We ran HSE06 on r2SCAN geometries on an In atom (bonded to 5 O; 2.66 Å from the defect) at an O vacancy (charge +2; the missing O was bonded to 4 In; nearest metals In at 2.1 Å, In at 2.5 Å, In at 2.6 Å, In at 2.7 Å and Zn at 3.6 Å) in amorphous In-Ga-Zn-O (In:Ga:Zn = 2:1:1) (remark: such values missed their lab check, which had only other elements; a learned potential made the glass) and found that its ¹¹⁵In C_Q is 350 MHz.
When adsorbed NO on Al-terminated RuAl(100) is calculated with rev-vdW-DF2 (remark: this method missed its lab check on binding energies), the ΔG_ads (harmonic approximation, 200 °C, 10 Pa) is -2.04 eV, the ΔG_ads (harmonic approximation, 300 °C, 10 Pa) is -1.78 eV and the ΔG_ads (harmonic approximation, 400 °C, 10 Pa) is -1.53 eV.
When a Ga atom (bonded to 4 As at 2.49 Å; 2.2 Å into the In0.5Ga0.5As from the interface) in a stack of coherently strained In0.5Al0.5As on In0.5Ga0.5As(001) is calculated with HSE06 (remark: one small model of the interface; the alloy is an ordered stand-in), the ground-state intrinsic atomic orbital (IAO) charge on the gallium atom is 0.11 e.
When the reactant complex of the gas-phase reaction Ru(chd)(CO)2 + B(OH)(OSiH3)2 → RuH(OB(OSiH3)2)(chd)(CO)2 (singlet; second reactant: a molecular model of boron's hydroxyl; surface modeled: silica; chd: 1,3-cyclohexadiene) is calculated with ωB97M-V//ωB97X-D3(BJ) (remark: not checked against measurements), the ΔH_298 with respect to the isolated reactants is -64.8 kJ/mol.
We ran HSE06 on r2SCAN+rVV10 geometries on the polar Pca2₁ phase of HfO2 with 3.12 cat.% Pb and compensating vacancies on 1.56% of O sites (stress-free, single Hf31PbO63 special quasirandom structure, collective polarization reversal through the nonpolar tetragonal intermediate) (remark: the tetragonal structure is no minimum here, so the path may pass by others) and found that its calculated bandgap energy (at the transition state) is 4.19 eV.
We ran LAK on r2SCAN geometries on an O atom (bonded to 1 In, 1 Ga and 2 Zn; 2.81 Å from the defect) at interstitial H (charge -1; as H on metal; nearest metals Zn at 1.6 Å, Zn at 1.7 Å, In at 2.7 Å, In at 3.4 Å and Ga at 3.6 Å) in amorphous In-Ga-Zn-O (In:Ga:Zn = 5:1:6) (remark: such values missed their lab check; a learned potential made the glass; usually not the lowest form at this charge; includes a lasting rearrangement of the glass) and found that its ¹⁷O QCC (C_Q) is 1.65 MHz.
We ran rev-vdW-DF2 on solid In3(C2H6Sb)3(Me)6 (C2H6Sb has SMILES [CH3][Sb-][CH3]) (molecular solid, P21/c, 4 f.u. per primitive cell) and found that its average In–C bond length is 2.202 Å, its average In–Sb bond length is 2.898 Å, its closest approach of antimony and carbon atoms in different molecules is 3.73 Å, its closest approach of antimony and hydrogen atoms in different molecules is 3.23 Å, its closest approach of carbon and hydrogen atoms in different molecules is 2.72 Å and its closest approach of indium and carbon atoms in different molecules is 3.92 Å.
When thermal ALD of Ru on Ru(0001) using RuH2(PF3)4 and CH3CH(CH3)OH (doses: 10 Pa for 2 s then 100 Pa for 10 s, with 5 s purges) is calculated with a mean-field microkinetic model on r2SCAN+rVV10//rev-vdW-DF2 (worse than guessing on published processes) (remark: this model missed its lab check; no growth of Ru, with solid C favoured; that may be false, as this functional puts deposition too far uphill; a gap in growth may be false, as a full layer can jam in the model), the net GPC (Ru, 200 °C) is 0.00 atoms/nm².
We ran optB88-vdW//rev-vdW-DF2 on CH3CCC(CH3)O* on Al/Rh-terminated RhAl(110) (remark: the same calculation in rev-vdW-DF2 missed its lab check on binding energies) and found that its ΔG_ads (harmonic approximation, 200 °C, 10 Pa) is -1.24 eV, its ΔG_ads (harmonic approximation, 300 °C, 10 Pa) is -0.93 eV and its ΔG_ads (harmonic approximation, 400 °C, 10 Pa) is -0.62 eV.
We ran r2SCAN on an O atom (bonded to 1 Ga and 3 Zn; to 1 Ga and 2 Zn without the defect; 2.69 Å from the defect) at an O vacancy (charge 0; the missing O was bonded to 1 In, 1 Ga and 1 Zn; nearest metals Zn at 1.5 Å, Ga at 1.6 Å, In at 2.5 Å, Ga at 3.1 Å and Ga at 3.1 Å) in amorphous In-Ga-Zn oxide (In:Ga:Zn = 1:3:2) (remark: such values missed their lab check; a learned potential made the glass) and found that its ¹⁷O QCC (C_Q) is 3.34 MHz and its ηQ is 0.77.
When the gas-phase dissociative electron attachment e⁻ + HfMeCl2 → HfCl2 + CH3⁻ is calculated with PBE0-D3(BJ)//ωB97X-D3(BJ) (remark: not checked against measurements), the thermodynamic threshold (T = 0 K) is 3.26 eV.
We ran transition-state theory with Eckart tunneling on ωB97M-V//ωB97X-D3(BJ) on the gas-phase abstraction Pt(MeCp)(CH3)3 + NH2 → Pt(MeCp)(CH2)(CH3)2 + NH3 (remark: not checked against measurements) and found that its base-10 logarithm of the high-pressure-limit probability of reaction per collision at 100 °C is -7.3, its base-10 logarithm of the high-pressure-limit probability of reaction per collision at 200 °C is -6.9, its base-10 logarithm of the high-pressure-limit probability of reaction per collision at 300 °C is -6.5 and its base-10 logarithm of the high-pressure-limit probability of reaction per collision at 400 °C is -6.2.
When a V_B center in cubic BN (F-43m, No. 216) (charge -2, spin 1/2, about C3v symmetry, nucleus: N with 3 B at 1.47 to 1.48 Å, 2.77 Å from the atom with the most spin, mean of 3 alike) is calculated with DD-PBE0 on HSE06 geometries, the ¹⁴N Fermi contact hyperfine constant is 5.66 MHz, the ¹⁴N anisotropic hyperfine constant b (A∥ = a + 2b) is 2.96 MHz, the CQ(¹⁴N) is -3.01 MHz and the spin density integrated over the atom's Voronoi cell is 0.051 electrons.
We ran transition-state theory on HSE06-D3(BJ)//r2SCAN+rVV10 with a CCSD(T) cluster correction on the etch step (*Si)(*SiH)2SiF + HF(g) + HF(g) → (*Si)(*SiH)SiF2 + *SiH2 + HF(g) (HF breaking the Si-Si chain bond, with a second HF as the proton's relay) on Si(110) with a monolayer of H (one on each outermost Si atom) (simulation box with 1.25 nm² in-plane area) (remark: r2SCAN+rVV10 missed its lab check on barriers; a lower path may exist) and found that its log10 k (k in s⁻¹, reaction from the adsorbed state, 25 °C) is -30.1, its log10 k (k in s⁻¹, reaction from the adsorbed state, 250 °C) is -12.3 and its log10 k (k in s⁻¹, reaction from the adsorbed state, 600 °C) is -2.9.
We ran B2GP-PLYP-D3(BJ)//ωB97X-D3(BJ) on Co2(CO)8(g) + e⁻ → Co(CO)4⁻(g) + Co(CO)4(g) (remark: not checked against measurements; spin-contaminated) and found that its thermodynamic threshold (T = 0 K) is -2.17 eV.
We ran a collision-limit estimate on r2SCAN-D4//PBE0-D3(BJ) on the gas-phase reaction AlMe2(OtBu) → AlMe2 + OtBu (remark: not checked against measurements) and found that its common logarithm of an upper bound on the high-pressure-limit rate constant in s⁻¹ at 200 °C is -32.3, its common logarithm of an upper bound on the high-pressure-limit rate constant in s⁻¹ at 300 °C is -23.3 and its common logarithm of an upper bound on the high-pressure-limit rate constant in s⁻¹ at 400 °C is -17.0.